When InCuGeSe4 (I-4, tetragonal) (wavelength: 228) is calculated with HSE06 with independent particles, the absorption coefficient at 228 nm on HSE06's bands is 90.06 per μm and the electronic permittivity by independent particles on HSE06's bands is 7.27.